When Mg3Mn3Se4Te2 (P3m1) (+3% biaxial strain in the (0001) plane, other dimensions held) is calculated with AM05+U (remark: not the ground state), the net magnetic moment is 1.2 μB per atom.
When VTl2F4 (I4/mmm) is calculated with rMS-RPBEl, the net magnetic moment is 0.4 μB per atom.
We ran DFT-HSE06 on alpha-bismuth ferrite (-3% (0001) biaxial strain, out-of-plane dimension fixed) and found that its net magnetic moment is 0.0 μB per atom. In the lab, BiFeO3 (perovskite) shows a saturation moment per atom of 0.01 μB (in a saturating field, 5 K, weak ferromagnetism of canted antiferromagnet, epitaxial film, SQUID magnetometry).
When La6IrO12 (R-3) is calculated with DFT-r2SCAN, the net magnetic moment is 0.2 μB per atom.
We ran LDA+U on NdNi4In (F-43m) (on the lattice of NdNi4Cd) and found that its net magnetic moment is 0.5 μB per atom.
We ran r2SCAN+SOC on VRu2Si (Fm-3m) (remark: not the ground state) and found that its net magnetic moment is 0.2 μB per atom.
We ran DFT-HSE06 on Au4Mn (#87) (at the lattice parameters of TiAu4) and found that its net magnetic moment is 0.9 μB per atom. As measured, unstrained Au4Mn (Ni4Mo type, I4/m) has a saturation moment per atom of 0.83 μB (extrapolated to 0 K).
When cubic GaMn3 (#225) is calculated with DFT-r2SCAN, the net magnetic moment is 1.0 μB per atom. When GaMn3 (cubic D0_3, Fm-3m) is measured, the saturation moment per atom is 0.133 μB (film, 300 K, on V-buffered MgO, possible atomic disorder).
We ran DFT (LDA) on MoMn5 (#12) (remark: doubtful) and found that its net magnetic moment is 1.2 μB per atom.
When PtNi (R-3m) is calculated with DFT-r2SCAN, the net magnetic moment is 0.6 μB per atom. Measurements on PtNi (disordered, Fm-3m) find a saturation moment per atom of 0.25 μB (disordered, vibrating sample magnetometer).
When VAl3O4Cl4 (#42) (at the lattice parameters of Sc3VO4Cl4) is calculated with r2SCAN+D3(BJ), the net magnetic moment is 0.2 μB per atom.
When AuNi2Pt3 (#123) is calculated with AM05, the net magnetic moment is 0.4 μB per atom.
When VMgI4 (#166) (uniaxial strain ∥ [11-20]: +3.6%, transverse dimensions constant) is calculated with SCAN+rVV10, the net magnetic moment is 0.5 μB per atom.
We ran BEEF-vdW on Sn2ZnCoO6 (#146) and found that its net magnetic moment is 0.3 μB per atom.
When CoFeEuP2 (#119) is calculated with PBEsol+U+SOC, the net magnetic moment is 1.4 μB per atom.
When VPt3 (Pm-3m) (-1% uniaxial strain along [111]) is calculated with DFT-PBEsol (remark: doubtful), the net magnetic moment is 0.3 μB per atom. In experiments on unstrained VPt3 (Cu3Au type, Pm-3m), the saturation moment per atom is 0.0253 μB (atomically ordered).